First-principles data

NbReS2Se2 (P3m1) / LDA (remark: doubtful: it includes the strain energy of another functional's geometry) / enthalpy of formation -0.77 eV per atom
ZrNbTi₂Si₄ (Pmm2), external pressure of 2.5 GPa / r2SCAN / N(E) within ~0.2 eV of EF 0.507 states/eV per atom
Cr₂OSI₂ (Pmm2) / B3LYP / maximum site-projected spin moment 3.078 μ_B
cubic lead(II) zirconate / PBE / isotropic shear modulus μ (Hill approximation) 79.97 GPa / E_VRH 205.2 GPa / elastic constant C11 295.1 GPa / elastic constant C12 89.03 GPa / elastic constant C44 67.45 GPa [experimental value: C11 212 GPa (cubic perovskite, single crystal, paraelectric phase, 151 K above Tc, slightly clamped, Brillouin light scattering), C44 71.3 GPa (cubic perovskite, single crystal, paraelectric phase, about 151 K above the antiferroelectric transition, Brillouin light scattering)]
RuGe (Pm3̄m), uniaxial strain ε = +2.4% along [001] / PBEsol (remark: without LO-TO splitting) / highest phonon wavenumber at q = 0 (without LO–TO splitting) 164 1/cm
γ'-molybdenum monocarbide / PET-OMat-S (machine-learned potential) / enthalpy of formation -0.12 eV per atom [experimental value: MoC (phase not stated): formation enthalpy -8.368 kJ/mol (298 K)]
FeIr₆Pt (P4/mmm) / MACE-MPA-0 (machine-learned potential) (remark: without LO-TO splitting) / highest phonon wavenumber at q = 0 (without LO–TO splitting) 196 1/cm
Zn3STe2 (Cm), +1.5% biaxial strain in the (010) plane / PBE / longest Te–neighbour distance in the first coordination sphere 2.725 Å / out-of-plane strain normal to (010) -0.963 %
CaZnO2 (P3m1), -3% biaxial strain in the (11-20) plane / rigid-ion Morse (force field) / elastic strain energy 7.374 meV per atom / average in-plane normal stress (+ tensile, − compressive) -2.167 GPa
WMoS2Te2, sheet, +4.8% biaxial strain in its plane / PBEsol / electron affinity (EA) 4.38 eV
TlCl (thallium monochloride) (Fm3̄m), uniaxial strain ε = +1.5% along [001] / PBEsol / average ε∞ 4.170 [experimental value: unstrained TlCl (Pm-3m): electronic permittivity 5.05 (from squared refractive index)]
LiZnP (F-43m), +2% biaxial strain in the (001) plane / PBE (remark: doubtful: the result may have an error that comes from the set-up or the analysis) / CBM effective mass 0.33 m0
ordered Ge₀.₅Si₀.₅C (P3m1) / HSE06 / calculated energy band gap 3.16 eV
ordered AlAs₀.₅Sb₀.₅ (R3m) / PBE+D3(BJ) / directional harmonic mean hole mass ⟨1/mh*⟩⁻¹ 0.201 m0
Mo2Ga5 (P4/mbm), +5.4% shear strain between [100] and [001] / optB88-vdW / N(E) within ~0.4 eV of EF 0.494 states/eV per atom
CaMgB₈ (Pmn2₁), biaxially strained by -1% in the (001) plane / PBE / atomic volume 9.3 Å³/atom